DFT results

| Formula | Symmetry | System | Theory | Remark | Enthalpy of solution from the pure element [eV] |
|---|---|---|---|---|---|
| rock-salt NbC | Fm$\bar{3}$m | dilute Ca$_{\mathrm{Nb}}$ | DFT-r2SCAN | with a chemical potential of -1.29 eV for the replaced atom | 0.60 |
| MoB | I41/amd | dilute Si solute | DFT-r2SCAN | it replaces B; with a chemical potential of -1.05 eV for the replaced atom | 0.80 |
| D019 GaMn$_3$ | P6$_3$/mmc | dilute Al dopant | DFT-r2SCAN | it replaces Ga; with a chemical potential of -0.61 eV for the replaced atom | -0.65 |
| Al$_7$Cu$_{16}$Tm$_6$ | Fm$\bar{3}$m | dilute Ru dopant | DFT-r2SCAN | it replaces Cu; with a chemical potential of -0.22 eV for the replaced atom | -0.35 |